Simulation summary

Formula	Space group	Functional	Absorption of a small sphere in water (400 to 700 nm) [μm²/μm³]	Absorption of a small sphere in water (700 to 1350 nm) [μm²/μm³]
tetragonal Sc5P4Se	I4/m	DFT (r2SCAN)	12	5.8
tetragonal Sc2Au3	I4/mmm	DFT (r2SCAN)	15	8.9
trigonal Zr8Al2C3N3	P-3m1	DFT (r2SCAN)	18	5.2
ScCo3GeC	P6/mmm	DFT (r2SCAN)	14	4.4
orthorhombic LaPd2Si	Cmcm	DFT (r2SCAN)	18	6.9
hexagonal La3PtIn3Ge2	P-62m	DFT (r2SCAN)	12	3.8
orthorhombic LaAg2In3	Immm	DFT (r2SCAN)	17	3.5
tetragonal Mg2HfRh5B2	P4/mbm	DFT (r2SCAN)	16	6.7
ZrRhIrCu	Pmmm	DFT (r2SCAN)	7.8	4.1
Pd5AuTe	P4/mmm	DFT (r2SCAN)	18	4.8
tetragonal Ta4Ru5Al	P4/mmm	DFT (r2SCAN)	7.9	5.3
orthorhombic AgPdO2	Pmmm	DFT (r2SCAN)	17	14
tetragonal HfPd9Ag2	P4/mmm	DFT (r2SCAN)	16	4.6
tetragonal CaCu2Al9	I4_1/amd	DFT (r2SCAN)	8.1	1.8
tetragonal ScTi2Al5	I4/mmm	DFT (r2SCAN)	14	4.1
cubic Mg3Rh2Si	Fd-3m	DFT (r2SCAN)	13	5.6
monoclinic Ba3Pd4Bi2	C2/m	r2SCAN+rVV10	18	6.2
LaZn2Al2	I4/mmm	DFT (r2SCAN)	12	4.9
tetragonal YIrAs	I4_1md	DFT (r2SCAN)	18	6.8
monoclinic Ag4Au	C2/m	DFT (r2SCAN)	50	0.60
hexagonal SrLaPd2P2	P6_3/mmc	DFT (r2SCAN)	18	8.5
ScGa2Al	P4/mmm	DFT (r2SCAN)	8.8	4.6
orthorhombic RuIrGaAl	Pmmm	DFT (r2SCAN)	15	12
beta-diniobium nitride	P-31m	DFT (r2SCAN)	11	3.5